Calculated properties

At the hybrid DFT (HSE06) level, RhSbS in #31 (ε_[100] = -0.75%, uniaxial) shows a calculated minimum direct energy gap of 1.556 eV. At the DFT (r2SCAN) level, alpha-WO3 in #130 (ε_[001] = -0.75%, uniaxial) shows a calculated band gap of 1.42 eV. When WO3 (P21/c) is measured, the band gap is 2.7 eV (n-type).